First-principles data

We ran rev-vdW-DF2//r2SCAN+rVV10 on the etch step XeF2(g) → F (on 1 C) + XeF (on 1 C) (XeF2 breaking its Xe-F bond) on clean, unpassivated diamond(100) (2 × 1) with non-buckled dimers (1.01 nm² supercell) (remark: not checked against measurements; its electronic state is in doubt; r2SCAN+rVV10's magnetism here may be an artefact) and found that its activation barrier (from the adsorbed state) is 0.05 eV, its transition-state energy (relative to the separated reactants) is -0.28 eV, its reverse barrier is 1.95 eV and its overall barrier (largest rise from any state to a later one) is 0.05 eV.
We ran HISS + one-dimensional multiphonon theory with HSE06 coupling on a substitutional Al impurity at the B site (AlB) in h-boron nitride (spin magnetic moments of 0 and 1 μB in charge states 0 and -1, respectively) (remark: one charge is never the lowest (negative U); one vibration describes it poorly; from an extrapolated curve; such values missed their lab check badly, and real capture can be far faster) and found that its direct multiphonon capture cross-section at 300 K (electron capture at charge 0) is 6.3e-18 cm².
We ran PBEsol ΔSCF on r2SCAN+rVV10 geometries on a Mo atom (in ClMoO2; bonded to 2 O and Cl, and to 3 Au of the surface) of the adsorbed product of the step MoO2Cl2 → MoO2Cl* + Cl* on adsorbate-free Au(111) (coverage = 0.86/nm2) (remark: not checked against measurements; the real surface's full reconstruction is left out; the product may have lower forms; less sure for a transition metal in a compound) and found that its core-level Mo 3d5/2 binding-energy shift (relative to Mo bonded to 2 O and 2 Cl in gaseous MoO2Cl2, after adding the adsorbate-free surface's work function) is -4.13 eV.
When diffusion of the pair of substitutional Al and a vacancy on Ti sites along the (011) twin boundary in C54 TiSi2 (with a the shortest axis and c the longest) is calculated with GGA-PBEsol (remark: not checked against measurements), the segregation energy from the same defect in bulk TiSi2 (negative if bound) is -0.92 eV.
When vacancy-mediated Cr diffusion in Nb4N3 (#139) (substituting for Nb, as a complex with a vacant Nb site) is calculated with PBEsol on r2SCAN geometries (remark: not checked against measurements; activation energies built on it missed their lab check), the migration barrier (within the (001) plane) is 3.13 eV, the upper bound on the migration barrier (in all three dimensions) is 4.02 eV and the top of the highest hop in which the guest moves (above the lowest guest-vacancy pair) is 1.99 eV.
When R3m InGaZnO4 with 11.1% of the In atoms replaced by Sc (1.4×10²¹ cm⁻³) (Ga and Zn on separate crystal planes, periodically arranged neutral dopants, cell fixed to the undoped r2SCAN one, spin-orbit interaction omitted) is calculated with r²SCAN (remark: not checked against measurements), the mean energy of the Sc d level in the conduction band (above the valence band edge) is 5.00 eV, the bottom of the Sc d level in the conduction band (above the valence band edge) is 4.71 eV, the top of the Sc d level in the conduction band (above the valence band edge) is 5.43 eV, the filling of the Sc d level in the conduction band is 0.0 % and the share on Sc of the Sc d level in the conduction band is 60 %.
We ran r²SCAN on Ge at the Σ9 symmetric tilt grain boundary with [1-10] tilt axis and (221) habit plane in fcc Rh (on the most open Rh site of the GB, 1 solute/0.87 nm²) (remark: this method missed its lab check) and found that its segregation energy from a substitutional site in bulk Rh (negative if bound) is -0.28 eV.
We ran r2SCAN on r2SCAN+rVV10 geometries on a C atom (in C4H10N; bonded to 3 H and C; one of 3 alike) of the adsorbed product of the step SiH2(NHtBu)2 → SiH2(NHtBu)* + NHtBu* on clean (100)-oriented TiN surface (coverage = 0.86/nm2) (remark: the program warned about the relaxation's electronic state; the product may have lower forms) and found that its Bader charge of C (ground state) is 0.06 e and its range of the initial-state C 1s shifts over the like atoms (highest less lowest) is 0.26 eV.
When wurtzite Al0.67Sc0.33N with Ca on 4.17% of the cation sites and Hf on 4.17% of the cation sites (stress-free, one quasi-random Al28Sc16Hf2Ca2N48 cell) is calculated with r2SCAN+rVV10, the mean Bader charge of Al is 2.49 e, the mean Bader charge of Sc is 1.88 e, the mean Bader charge of Hf is 2.32 e, the mean Bader charge of Ca is 1.42 e and the mean Bader charge of N is -2.23 e.
When a Ga atom (bonded to 4 O; 3.56 Å from the defect) at an O vacancy holding one H (charge -1; as H on metal; the missing O was bonded to 1 In and 2 Ga; nearest metals Ga at 1.8 Å, In at 2.1 Å, Ga at 2.1 Å, Ga at 3.4 Å and Ga at 3.6 Å) in amorphous In-Ga mixed oxide with a molar In-to-Ga ratio of 1:5 is calculated with r²SCAN (remark: such values missed their lab check; a learned potential made the glass; metals trap two of the electrons, and in HSE06 such forms are almost never as stable as charge +1), the quadrupole coupling C_Q of ⁷¹Ga is 18.7 MHz and the field-gradient asymmetry η is 0.77.
We ran ωB97M-V//ωB97X-D3(BJ) on gaseous Rh(NH3)⁻ (in loosely held pieces, anion of: amminerhodium) and found that its ground-state spin multiplicity is 3.
When a single Al adatom at a B step (with a triangular microfacet), with Ag in every second site of its edge, of Al(111) is calculated with transition-state theory on RPBE with r2SCAN+rVV10's prefactor (remark: the same calculation in r2SCAN+rVV10 missed its lab check on barriers; the adatom is metastable, as it's lower once it enters or rearranges the surface; the added element's arrangement is assumed), the rate per path of hopping on the terrace (25 °C) is 1.8e+10 s⁻¹ and the rate per path of hopping on the terrace (100 °C) is 4.6e+10 s⁻¹.
We ran harmonic transition-state theory on optB88-vdW//rev-vdW-DF2 on the reaction HF* → F* + H* on Si-terminated PtSi(011) (axes b < a < c) precovered with 5.7 F per nm² (1.58 nm² surface supercell) (remark: the same calculation in rev-vdW-DF2 missed its lab check on clean surfaces' barriers; the surface itself rearranges; the layer rearranges into a lower form than its reference; an adsorbed state may be short-lived; counts from the reactant's rearranged layer; the top may be too high, as its layer is in a higher form than the reactant's) and found that its log10 of the backward rate constant in s⁻¹ (300 °C, per site at unit coverages) is -1.3.
We ran LC-ωPBE-D3(BJ)/SMD//B3LYP-D4 with no outer waters and a literature proton hydration energy on the dissociation of [Mg(C2HO4)(H2O)4]⁺ into [Mg(C2O4)(H2O)4] and H⁺ in aqueous solution (ligand, in any protonation state: oxalate) (remark: the same calculation in ωB97M-V/SMD missed its lab check; the method's mean absolute error on like measurements is 4.1 log units) and found that its pKa at 25 °C is 1.4.
When Cl on O's site next to interstitial H in monoclinic ZrO2 (P21/c) (charge -1, at a 3-fold site of O, C1 symmetry, local vibrational mode: the 3rd highest of 3) is calculated with HSE06 at r2SCAN's lattice, the harmonic wavenumber (72-site cell, one k-point) is 907 cm-1.
When a B–S defect pair (BGe–SGe) in diamond-cubic germanium (#227) (at the experimental lattice parameters, charge state +1) is calculated with r²SCAN (remark: such values missed their lab check; one k-point can split like atoms by about 0.3 eV), the initial-state Ge 2p binding-energy shift from the perfect crystal (mean over 3 atoms 2.8 Å from the defect's centre) is 0.09 eV, the initial-state Ge 2p binding-energy shift from the perfect crystal (mean over 3 atoms 3.3 Å from the defect's centre) is 0.89 eV, the initial-state Ge 2p binding-energy shift from the perfect crystal (mean over 5 atoms 4.0 Å from the defect's centre) is 0.19 eV, the initial-state Ge 2p binding-energy shift from the perfect crystal (mean over 5 atoms 4.2 Å from the defect's centre) is 0.27 eV and the initial-state Ge 2p binding-energy shift from the perfect crystal (mean over 3 atoms 4.9 Å from the defect's centre) is 0.12 eV.
When an interstitial Pd atom (Pd(i)) in InAl7N8 (#8) (ordered alloy, Δμ_Pd = -1.53 eV relative to the elemental phase) is calculated with r2SCAN with HSE06 band edges (remark: a lower state may be missing; an unsure finite-size correction; not checked against measurements), the formation energy with Fermi level at valence band top (charge +4) is 3.58 eV, the formation energy with Fermi level at valence band top (charge +3) is 3.60 eV and the formation energy with Fermi level at valence band top (charge +2) is 4.05 eV.
We ran LC-ωPBE-D3(BJ)/SMD//B3LYP-D4 on aqueous hydrolysis of the Si-O bond of Si(OH)2-O in the ring Si(OH)2O(SiH2O)2 (a cluster model of strained SiO2), assisted by NH3 (1 M etchant, 3 more waters treated explicitly, associative channel) (remark: this method missed its lab check; the change with temperature is unreliable) and found that its log10 of the Eyring rate per bond in s⁻¹ (80 °C, 1 mol/L of etchant) is 3.7.
When a loss peak (mostly the umbrella of CH3 bonded to Si) in the infrared difference spectrum (after less before, reacting groups only, field normal to the surface, 20 cm-1 line width) of the step O-SiMe3* + InMe3 → O-InMe2* + SiMe4 (earlier: SiMe3(NMe2) binds at O-H and loses NMe2 as HNMe2) on α-cristobalite SiO2(101) with 4.9 single silanols per nm² (1.6 nm² cell) is calculated with r2SCAN+rVV10 (remark: such values missed their lab check in r2SCAN+rVV10; the product may have lower forms), the harmonic wavenumber is 1274 cm-1.
We ran HISS on Pt on Si's site next to interstitial Li in diamond cubic Si (Fd-3m) (net spin 0 μB at charge +1 and 1 μB at charge 0) (remark: the spin is unsure; this method missed its lab check) and found that its transition level above valence band (+1/0) is 0.62 eV and its transition level below conduction band (+1/0) is 0.80 eV.
We ran RPBE at r2SCAN's lattice on a N–vacancy defect pair (NO–VO) in sapphire (aluminum oxide) (charge state +3, C2 symmetry) and found that its bond length N-O (at the defect) is 1.566 Å.
When an O atom (bonded to 2 In and 2 Ga; to 1 In and 2 Ga without the defect; 2.63 Å from the defect) at interstitial H (charge -1; as H on metal; nearest metals Ga at 1.6 Å, In at 2.3 Å, Zn at 2.7 Å, In at 2.8 Å and In at 3.3 Å) in amorphous In-Ga-Zn-O (In:Ga:Zn = 3:2:1) is calculated with r²SCAN (remark: not checked against measurements; a learned potential made the glass; usually not the lowest form at this charge; without the cell's charged background, about 0.2 eV higher per unit of positive charge; with the core hole its sign may differ), the initial-state O 1s binding-energy shift (relative to its element's mean in the defect-free film) is 0.11 eV and the initial-state O 1s binding-energy shift (relative to the same atom without the defect) is 0.01 eV.
When gaseous TePhCl (name: chloro(phenyl)tellurium) is calculated with ωB97M-V without VV10//ωB97X-D3(BJ), the dipole moment is 2.96 D.
When a surface Hf atom (bonded to 5 O, and to O of the adsorbate; 0.8 Å below the adsorbate-free surface's top heavy atom; one of 2 alike) beside intact adsorbed O3 on bare monoclinic HfO2(001) (coverage 0.95 per nm²) is calculated with HSE06 ΔSCF on r2SCAN+rVV10 geometries (remark: its lab check passed, but had no case like this; the surface is metastable, as it has a lower form; at best metastable, as a reacted form is lower; a bond of the surface opens; less sure for a transition metal in a compound), the core-level Hf 4f7/2 binding-energy shift (relative to the substrate's own line) is 0.03 eV.
We ran HSE on an N vacancy with added 2 H near the interface of pseudomorphic Al0.25Ga0.75N on GaN(0001) (depth 1.6 Å in the GaN, Ga-polar (0001) face against Al0.25Ga0.75N, interface 1) (remark: one site in one model; the passivant doesn't stay bonded at the defect; its depth differs with its charge; this method missed its lab check) and found that its transition level above valence band of GaN (+3/+1) is 1.05 eV.
When the bound S–vacancy pair, with the vacancy on the Si site, in TiSi (titanium monosilicide) (#62) (S adjacent to 7 Ti and 2 Si) is calculated with r²SCAN (remark: rough, from a coarse k-mesh), the relaxation volume is -1.3 Å³.
We ran HSE06 on r2SCAN+rVV10 geometries on monolayer GaSe-type InS on a polar monolayer of α-In2Se3-type Ga2Se3 (1×1 on 1×1 cells, the polar layer strained to fit, as the polar layer's dipole switches from away from GaSe-type InS to toward it) (remark: not checked against measurements) and found that its change in the mean electrostatic potential at GaSe-type InS's atoms relative to the polar layer's is 1.217 V.
When Sc-doped monoclinic HfO2 (P21/c) with Sc on 6.25% of cation sites and charge-compensating vacancies on 1.56% of O sites (Hf30Sc2O63 SQS supercell, one configuration, matched to the polar phase's (111) plane at -3% biaxial strain, own lowest-energy orientation) is calculated with HSE06 on r2SCAN+rVV10 geometries (remark: not checked against measurements; the monoclinic phase is strongly distorted), the energy relative to the polar Pca21 film is -47.7 meV per formula unit.
We ran r²SCAN on interstitial O near the interface of Al2SiO5 on GaN(0001) (1.3 Å into the amorphous Al2SiO5 from interface 2, the N face, (000-1), of GaN against Al2SiO5, bonded to 2 Al + 1 Si at charge +2, bonded to 3 Al at charge -2) (remark: one site in one model; includes a wider rearrangement of the stack; the defect moves or rebonds away from this site; its depth differs with its charge; the same calculation in HSE06 missed its lab check) and found that its transition level above valence band of GaN (0/-2) is 1.11 eV.
We ran TASK on r2SCAN geometries on R3m InGaZnO4 with 11.1% of the Zn atoms replaced by P (1.4×10²¹ cm⁻³) (layered Ga/Zn ordering, periodically repeated neutral impurities of C_s symmetry, r2SCAN lattice of the pure host crystal, spin-orbit coupling not included) (remark: not checked against measurements; the host is distorted throughout the cell; another form is close in energy, and other methods may prefer it; one dopant per cell can't show mixed charge states) and found that its number of free electrons per dopant is 1.
We ran r2SCAN ΔSCF on an In atom (with a share of the trapped electrons; neighbours O at 2.09, 2.18, 2.19 and 2.43 Å; nearest metal Zn at 2.64 Å; 1.78 Å from the defect) at an O vacancy with one H 3.6 Å away (charge -1; as H on metal; the missing O was bonded to 2 In, 1 Ga and 1 Zn; the metals nearest to the vacant site are Zn at 1.8 Å, In at 1.8 Å, Zn at 2.5 Å, In at 2.7 Å and In at 3.5 Å) in amorphous In-Ga-Zn-O (In:Ga:Zn = 4:1:1) (remark: not checked against measurements; a learned potential made the glass; it may ionize in a larger cell; metals trap two of the electrons, and in HSE06 such forms are almost never as stable as charge +1; without the cell's charged background, about 0.2 eV higher per unit of positive charge) and found that its core-level In 3d binding-energy shift (relative to its element's mean in the defect-free film) is -0.50 eV.
We ran harmonic transition-state theory on rev-vdW-DF2 on the reaction SiI3N(C(CH3)(NCH3))(CH3)* → SiI2N(C(CH3)(NCH3))(CH3)* + I* on Ni/Si-terminated NiSi(010) (axes b < a < c) (remark: this method missed its lab check on barriers; a lower, chelated state may have been missed) and found that its log10 of the forward rate constant in s⁻¹ (200 °C) is 11.0, its log10 of the forward rate constant in s⁻¹ (300 °C) is 11.4 and its log10 of the forward rate constant in s⁻¹ (400 °C) is 11.7.